Crystal & Symmetry & System & Method & Density [g/cm³] & Relative volume difference from the pristine crystal with the same number of sites (uncertain by 0.5 percentage points or more) [%] \\
\hline
CuAl$_2$ intermetallic & I4/mcm & random substitution of aluminum by titanium, Al-site fraction 18%, overall site fraction 11.9/100 & GGA-PBEsol & 4.78 & -0.2 \\